Simulation summary

According to r2SCAN, As on In's site near the interface of Al2O3 on In-terminated InAs(001) (6.8 Å into the InAs from interface 1, the upper cation-terminated (001) face of InAs against Al2O3, at a site bonded to 4 As) (remark: one site in one model; shallow levels aren't counted) has a stable charge state across the InAs band gap of 2 e.